compound; space group; theory; result
cubic TaNbWRu; F-43m; r²SCAN; "mean Bader charge (Ta) 0.96 e; mean Bader charge (Nb) 1.04 e; mean Bader charge (W) -0.80 e; mean Bader charge (Ru) -1.21 e"
WMnIr6; P-6m2; r²SCAN; bulk modulus 333 GPa
tetragonal Ti2AlSn; P4/mmm; r²SCAN; resistivity times mean free path along worst axis 16.6 ×10⁻¹⁶ Ω m²
Ag4AuSb; Pm; r²SCAN; "interband ε2 (0.5 eV) 76; interband ε2 (0.75 eV) 53; interband ε2 (1 eV) 37; interband ε2 (1.25 eV) 43; interband ε2 (1.5 eV) 28; interband ε2 (2 eV) 15"
NiPu2O8; C2/m; r²SCAN; volume 12.2 Å³/atom
orthorhombic VWO4; Pbcn; r2SCAN+U; "magnetisation 0.55 T; spin polarisation at Fermi level 100 %"
monoclinic Ba2CoTeO6; C2/m; r2SCAN+U; distance to the next valence band of its spin 0.00 eV
orthorhombic SrYAuSe3; Cmcm; r2SCAN + SOC; r2SCAN gap with the coupling 1.51 eV
monoclinic Sr2AgBiO6; P21/c; r²SCAN; distance to the next valence band 0.00 eV
monoclinic Ba2MnZrS6; P21/c; r²SCAN; "states at the Fermi level per eV per atom of its element (Ba 5d) 0.023; states at the Fermi level per eV per atom of its element (Mn 3d) 0.053; states at the Fermi level per eV per atom of its element (Zr 4d) 0.025; states at the Fermi level per eV per atom of its element (S 3p) 0.15"
MnNi4Ga; C2/m; r²SCAN; largest spin moment within a sphere 3.46 μB
orthorhombic CaMg14Si; Amm2; r²SCAN; "unscreened plasma energy of free electrons 4.39 eV; least unscreened plasma energy over polarisations 4.10 eV; lowest plasmon 11.32 eV; plasmonic quality −ε1/ε2 at 633 nm 1.9; sunlight absorbed by an opaque piece 16 %; daylight through a 10 nm film 23 %"